RPBE//r2SCAN+rVV10 gives the reaction HfCp(NMe2)3 → Hf(NMe2)3* + C5H5* (HfCp(NMe2)3 = (cyclopentadienyl)tris(dimethylamido)hafnium) on Mo(110) + (2×1)-O(3-fold hollow) at θ = 1/2 (supercell area of 1.12 nm²) (remark: not checked against measurements) an annealed-surface reaction energy, separated reactants to adsorbed products of 1.35 eV.

r2SCAN+rVV10 predicts that the reaction HfCl4 → HfCl3* + Cl* at a full inhibitor layer of (3-aminopropyl)triethoxysilane (bound by APTES → SiC7H18NO2* + C2H5O*; 1.3 per nm²) on bare W(110) (1.48 nm² cell) (remark: not checked against measurements; from a constrained structure, not a true saddle; the inhibitors move aside, over an unknown barrier; the reference layer relaxed to a lower form; the top may be a constrained point on the way into the layer) has a TS energy relative to separated reactants of -0.14 eV and a transition-state destabilization by the inhibitor (positive if raised), inhibited minus uninhibited surface at their respective best sites of 2.88 eV.

transition-state theory on r2SCAN+rVV10 predicts that the reaction C2F3O2* + H2O → CF3COOH + OH* at a full inhibitor layer of CF3COOH (bound by CF3COOH → C2O2F3* + ½ H2; 6.1 per nm²) on bare Cu(111) (1.48 nm² cell, gas at 10 Pa) (remark: this method missed its lab check on layers' densities and losses) has a base-10 logarithm of the reverse rate coefficient in s⁻¹ at 250 °C of 10.0, a −k_B d ln k_des/d(1/T) of the gaseous product at 250 °C of 1.12 eV, a lg(A/s⁻¹), desorption of the gaseous product, T = 250 °C of 18.9, a base-10 logarithm of the product desorption rate constant in s⁻¹ at 250 °C of 8.2 and a lg of the reactive collision probability at the surface at 250 °C of -4.7.

rev-vdW-DF2//r2SCAN+rVV10 gives H2O adsorbed on a full inhibitor layer of butyltrihydroxysilane (bound by Si(nBu)(OH)3 + H* → SiC4H11O2* + H2O; 2.8 per nm²) on amorphous SiO2 with 4.1 OH per 100 Å² of surface (supercell area of 1.45 nm²) (remark: r2SCAN+rVV10 missed its lab check on layers' densities and losses; one patch of a glass that a learned potential made; the slab has a lower form) a molecular adsorption energy, E(surface + molecule) − E(surface) − E(molecule) of -0.75 eV.

transition-state theory on r2SCAN+rVV10 predicts that the reaction RuCpEt(CO)2 → Ru(C5H5)(CO)2* + Et* (RuCpEt(CO)2 = dicarbonyl(cyclopentadienyl)(ethyl)ruthenium) at a full inhibitor layer of acetylacetone (enol) (bound by Hacac → C5H7O2* + ½ H2; 3.4 per nm²) on bare TiN(100) slab (at a gas pressure of 10 Pa, in a 1.78 nm² simulation cell) (remark: not checked against measurements; from a constrained structure, not a true saddle; its electronic state is in doubt; with estimated vibrations) has a log10 of the attempt frequency for reaction from the adsorbed state in s⁻¹ at 250 °C of 13.7 and a log10 of the rate constant from the adsorbed state in s⁻¹ at 250 °C of -32.6.

r2SCAN+rVV10 gives the reaction O-H* + HfCl4 → O-HfCl3* + HCl at a full inhibitor layer of butanethiol (bound by BuSH + OH* → C4H9S* + H2O; 3.8 per nm²), less one molecule per cell, on m-HfO2(-111) with surface hydroxyls present as bridging OH (2.3 nm⁻²) and terminal OH (2.3 nm⁻²) (supercell area of 1.31 nm²) (remark: not checked against measurements; from a constrained structure, not a true saddle) a TS energy relative to separated reactants of -1.35 eV, an energy barrier with respect to the adsorbed state of 0.70 eV and a transition-state destabilization by the inhibitor (positive if raised), inhibited minus uninhibited surface at their respective best sites of 1.13 eV.

transition-state theory on rev-vdW-DF2//r2SCAN+rVV10 predicts that H2 adsorbed on a full inhibitor layer of butyltrihydroxysilane (bound by Si(nBu)(OH)3 → SiC4H11O3* + ½ H2; 5.1 per nm²) on bare Ru(0001) (1.57 nm² cell, gas at 10 Pa) (remark: r2SCAN+rVV10 missed its lab check on layers' densities and losses) has a log10 of the equilibrium site occupancy (fraction of sites) by the intact molecule at 250 °C, neglecting reactions of -10.0.

transition-state theory on r2SCAN+rVV10 gives the reaction Si-H* + Hf(NEtMe)4 → Si-NEtMe* + HfH(NEtMe)3 (Hf(NEtMe)4 = tetrakis(ethylmethylamido)hafnium) on Si0.5Ge0.5(100)-(2×1) slab with one H adsorbed on each atom of the surface dimers (at a gas pressure of 10 Pa, in a 1.22 nm² simulation cell) (remark: this method missed its lab check on sticking probabilities; a lower path may exist; crowded by its periodic images; one random arrangement of the alloy; with estimated vibrations) a base-10 logarithm of the per-site net rate in s⁻¹ at 150 °C, assuming no competing reactions of -4.7, a base-10 logarithm of the per-site net rate in s⁻¹ at 250 °C, assuming no competing reactions of -4.3, a base-10 logarithm of the per-site net rate in s⁻¹ at 350 °C, assuming no competing reactions of -4.0 and a base-10 logarithm of the per-site net rate in s⁻¹ at 450 °C, assuming no competing reactions of -3.8.

transition-state theory on optB88-vdW//r2SCAN+rVV10 predicts that the reaction C10H23OSi* + H2 → C10H24OSi + H* at a full inhibitor layer of (dimethylamino)dimethyl(octyl)silane (bound by SiMe2(nOct)(NMe2) + H* → SiC10H23* + C2H7N; 2.7 per nm²) on amorphous Al2O3 with 7.2 OH per 100 Å² of surface (at a gas pressure of 10 Pa, in a 1.11 nm² simulation cell) (remark: r2SCAN+rVV10 missed its lab check on layers' densities and losses; one patch of a glass that a learned potential made; the slab has a lower form) has a −k_B d ln k_des/d(1/T) of the gaseous product at 250 °C of 1.36 eV and a base-10 logarithm of the product desorption rate constant in s⁻¹ at 250 °C of 7.9.